| crystal | symmetry | theory | result |
|---|---|---|---|
| Ag8 Cd3 Ga8 Hg1 S32 Zn12 | #1 | r2SCANh | computed band gap with spin-orbit coupling 2.56 eV; density 4.60 g/cm³; energy above competing phases 9 meV/atom |
| Cu1 Pd1 S2 | #12 | HSE06 hybrid DFT | computed band gap with spin-orbit coupling 0.49 eV |
| Ba7 Nb16 O48 Pb1 | #42 | r2SCANh | computed band gap with spin-orbit coupling 3.41 eV; density 5.70 g/cm³; energy above competing phases 36 meV/atom |
| HfZr7Mo16O64 | C2/m | HSE06 hybrid DFT | computed band gap with spin-orbit coupling 4.52 eV |
| In31 S16 Te32 Y1 | #8 | HSEsol | computed band gap with spin-orbit coupling 1.68 eV; density 5.27 g/cm³; energy above competing phases 64 meV/atom |
| Ag7 Al8 Li1 Mg16 Te32 | #121 | HSEsol | computed band gap with spin-orbit coupling 2.45 eV; density 4.50 g/cm³; energy above competing phases 5 meV/atom |
| Ba12La8ZrTi7Nb8O60 | P3m1 | HSE06 hybrid DFT | computed band gap with spin-orbit coupling 4.08 eV |
| Bi23 Ge2 Lu1 O40 | #1 | r2SCANh | computed band gap with spin-orbit coupling 3.35 eV; density 9.13 g/cm³; energy above competing phases 12 meV/atom |
| Ba7SnNb16O48 | Fmm2 | r2SCANh | computed band gap with spin-orbit coupling 2.76 eV; density 5.54 g/cm³; energy above competing phases 41 meV/atom |
| Al15C8SbS8 | C2 | HSEsol | computed band gap with spin-orbit coupling 0.30 eV; density 2.98 g/cm³; energy above competing phases 131 meV/atom |
| Be16 Pb1 Se32 Zn15 | #82 | HSEsol | computed band gap with spin-orbit coupling 2.08 eV; density 5.09 g/cm³; energy above competing phases 39 meV/atom |
| Ba8 Mg1 O48 Sr7 Ti16 | #139 | r2SCANh | computed band gap with spin-orbit coupling 3.06 eV; density 5.58 g/cm³; energy above competing phases 37 meV/atom |
| Mn1 O22 Pb18 Ti1 | #79 | HSE06+D3 | computed band gap with spin-orbit coupling 2.27 eV; density 9.39 g/cm³; energy above competing phases 56 meV/atom |
| Sr8AgCu15O16 | C2/m | HSE06 hybrid DFT | computed band gap with spin-orbit coupling 3.13 eV; density 5.61 g/cm³; energy above competing phases 19 meV/atom |
| Ag7 B24 K1 O40 | #1 | r2SCANh | computed band gap with spin-orbit coupling 3.76 eV; density 4.20 g/cm³; energy above competing phases 14 meV/atom |
| O16 Pb1 Zn7 | #148 | r2SCANh | computed band gap with spin-orbit coupling 3.63 eV; density 6.20 g/cm³; energy above competing phases 298 meV/atom |